Relaxed structures from a DFT study of these cases:
- bulk tetragonal (P4mm) PbZr0.5Ti0.5O3; ordered alloy, stress-free
- bulk fcc Pt; stress-free
- a shorted capacitor of tetragonal (P4mm) PbZr0.5Ti0.5O3 (001) between Pt(001) electrodes; 16 cation planes thick, ending in (Zr,Ti)O2 below and PbO above, ordered alloy, fcc Pt strained to fit the film, abrupt single-domain model

They can include metastable forms, forms that only their symmetry keeps from distorting, and reference structures, such as a clean host or a free molecule. Many lattices were held, and may come from another functional. Learned potentials proposed many of the starting structures, and made any amorphous part.

A periodic stack of film and electrode (48 O, 16 Pb, 20 Pt, 8 Ti and 8 Zr atoms), relaxed in r2SCAN+rVV10 with its third lattice vector free, with forces of up to 0.11 eV/Å left:
100
Lattice="5.6398 0 0 0 5.6398 0 -1.4099 -1.4099 44.8906" pbc="T T T"
Pb 2.816 2.818 0.044
Pb 5.638 5.636 0.044
O 1.366 1.458 1.611
O 4.275 1.455 1.609
O 1.364 4.184 1.611
O 4.277 4.186 1.611
Zr 2.817 -0.002 1.942
Ti -0.003 2.817 1.989
O -0.008 2.812 3.745
O 2.812 -0.008 3.922
Pb -0.008 -0.008 4.307
Pb 2.812 2.812 4.307
O 1.353 1.45 5.865
O 4.27 1.45 5.865
O 1.353 4.173 5.865
O 4.27 4.173 5.865
Zr 2.812 -0.008 6.19
Ti -0.008 2.812 6.246
O -0.008 2.812 8
O 2.812 -0.008 8.176
Pb -0.008 -0.008 8.563
Pb 2.812 2.812 8.563
O 1.353 1.45 10.12
O 4.27 1.45 10.12
O 1.353 4.173 10.12
O 4.27 4.173 10.12
Zr 2.812 -0.008 10.444
Ti -0.008 2.812 10.503
O -0.008 2.812 12.257
O 2.812 -0.008 12.431
Pb -0.008 -0.008 12.819
Pb 2.812 2.812 12.819
O 1.353 1.45 14.377
O 4.27 1.45 14.377
O 1.353 4.173 14.377
O 4.27 4.173 14.377
Zr 2.812 -0.008 14.7
Ti -0.008 2.812 14.76
O -0.008 2.812 16.515
O 2.812 -0.008 16.686
Pb -0.008 -0.008 17.074
Pb 2.812 2.812 17.074
O 1.353 1.45 18.631
O 4.27 1.45 18.63
O 1.353 4.173 18.632
O 4.27 4.173 18.631
Zr 2.812 -0.008 18.955
Ti -0.008 2.812 19.013
O -0.008 2.812 20.767
O 2.812 -0.008 20.942
Pb -0.008 -0.008 21.328
Pb 2.812 2.812 21.328
O 1.353 1.45 22.886
O 4.27 1.45 22.91
O 1.353 4.173 22.86
O 4.27 4.173 22.886
Zr 2.812 -0.008 23.212
Ti -0.008 2.812 23.267
O 0.035 2.855 25.02
O 2.767 -0.053 25.199
Pb -0.021 -0.06 25.573
Pb 2.76 2.799 25.573
O 4.256 1.437 26.967
O 1.339 1.435 27.138
O 4.255 4.158 27.138
O 1.332 4.152 27.235
Zr 2.796 -0.024 27.462
Ti -0.058 2.762 27.491
O -0.266 2.554 29.253
O 3.169 0.349 29.405
Pb -0.144 0.127 29.861
Pb 2.947 2.676 29.861
Pt 0.023 0.04 32.515
Pt 2.849 0.029 32.503
Pt 2.859 2.842 32.515
Pt 0.032 2.852 32.508
Pt 1.441 1.44 34.429
Pt 4.26 1.44 34.435
Pt 1.44 4.26 34.419
Pt 4.259 4.261 34.429
Pt 2.844 0.024 36.339
Pt 0.035 2.854 36.336
Pt 0.031 0.028 36.361
Pt 2.848 2.851 36.361
Pt 1.437 1.438 38.276
Pt 4.257 1.437 38.256
Pt 1.437 4.257 38.283
Pt 4.258 4.257 38.276
Pt 0.008 0.026 40.256
Pt 2.839 0.019 40.265
Pt 0.014 2.834 40.264
Pt 2.846 2.828 40.256
O -0.041 0.071 42.338
O 2.889 0.069 42.336
O -0.045 2.775 42.335
O 2.891 2.779 42.338
Zr 1.42 4.24 42.569
Ti 4.24 1.42 42.7
O 4.238 1.418 44.45
O 1.415 4.235 44.535

A periodic stack of film and electrode (48 O, 16 Pb, 20 Pt, 8 Ti and 8 Zr atoms), relaxed in r2SCAN+rVV10 with its third lattice vector free:
100
Lattice="5.6398 0 0 0 5.6398 0 -1.4099 -1.4099 43.9367" pbc="T T T"
Pb 5.595 0.175 0.041
Pb 2.995 2.775 0.041
O 1.354 1.465 1.634
O 1.364 4.184 1.587
O 4.284 4.173 1.634
O 4.291 1.471 1.721
Zr 2.81 -0.01 1.874
Ti 0.045 2.865 2.018
O 0.061 2.881 3.778
O 2.79 -0.029 3.87
Pb 0.019 0.009 4.242
Pb 2.828 2.838 4.242
O 1.372 1.468 5.834
O 4.288 1.468 5.817
O 4.288 4.191 5.834
O 1.372 4.191 5.857
Zr 2.83 0.01 6.116
Ti 0.01 2.83 6.193
O 0.01 2.83 7.962
O 2.83 0.01 8.117
Pb 0.01 0.01 8.469
Pb 2.83 2.83 8.469
O 1.372 1.468 10.061
O 4.288 1.468 10.062
O 1.372 4.191 10.06
O 4.288 4.191 10.061
Zr 2.83 0.01 10.345
Ti 0.01 2.83 10.42
O 0.01 2.83 12.188
O 2.83 0.01 12.35
Pb 0.01 0.01 12.699
Pb 2.83 2.83 12.699
O 1.372 1.468 14.292
O 4.288 1.468 14.292
O 1.372 4.191 14.292
O 4.288 4.191 14.292
Zr 2.83 0.01 14.576
Ti 0.01 2.83 14.652
O 0.01 2.83 16.419
O 2.83 0.01 16.581
Pb 0.01 0.01 16.93
Pb 2.83 2.83 16.93
O 1.372 1.468 18.522
O 4.288 1.468 18.522
O 1.372 4.191 18.522
O 4.288 4.191 18.522
Zr 2.83 0.01 18.806
Ti 0.01 2.83 18.882
O 0.01 2.83 20.65
O 2.83 0.01 20.811
Pb 0.01 0.01 21.159
Pb 2.83 2.83 21.159
O 4.288 1.468 22.749
O 1.372 1.468 22.751
O 1.372 4.191 22.753
O 4.288 4.191 22.751
Zr 2.83 0.01 23.037
Ti 0.01 2.83 23.11
O 0.01 2.83 24.878
O 2.83 0.01 25.041
Pb 0.01 0.01 25.38
Pb 2.83 2.83 25.38
O 1.371 4.191 26.92
O 1.371 1.466 26.967
O 4.286 1.466 27.02
O 4.286 4.19 26.967
Zr 2.826 0.006 27.269
Ti 0.015 2.835 27.319
O 0.087 2.907 29.082
O 2.72 -0.1 29.275
Pb 0.027 -0.045 29.539
Pb 2.775 2.847 29.539
O 4.269 1.449 30.874
O 1.332 1.456 31.032
O 4.276 4.152 31.032
O 1.342 4.162 31.294
Zr 2.848 0.029 31.483
Ti -0.078 2.742 31.47
Pt 1.343 4.163 33.499
Pt 1.389 1.378 33.643
Pt 4.198 4.209 33.643
Pt 4.235 1.415 33.665
Pt -0.013 -0.036 35.582
Pt 2.775 -0.045 35.555
Pt 0.005 2.825 35.613
Pt 2.784 2.807 35.582
Pt 1.387 1.379 37.515
Pt 4.202 1.382 37.48
Pt 1.39 4.209 37.527
Pt 4.199 4.207 37.515
Pt -0.029 -0.031 39.416
Pt 2.791 -0.029 39.422
Pt -0.031 2.789 39.43
Pt 2.789 2.791 39.416
Pt 1.362 1.39 41.255
Pt 4.21 4.182 41.255
Pt 4.206 1.386 41.478
Pt 1.39 4.21 41.548
O 3.986 1.166 43.432
O 1.541 -1.279 43.561
